DFT results

HSE06 run on S on Si's site with added H near the interface of Si4O5N2 on Si(001), 2.9 Å into the Si from interface 1 (remark: one site in one model; not checked against measurements) finished: binding energy with respect to atomic H (positive = exothermic binding), q = +1 → +1 = 2.95 eV, binding energy with respect to atomic H (positive = exothermic binding), q = 0 → 0 = 2.77 eV, energy required to remove H as a free atom with E_F at the top of the Si valence band = 2.69 eV, E_bind (isolated H atom reference, E_F = E_V + E_g/2 of Si, > 0 if bound) = 2.95 eV, binding energy referenced to a single H atom in vacuum (n-type limit with E_F at the Si CBM, positive for exothermic binding) = 2.77 eV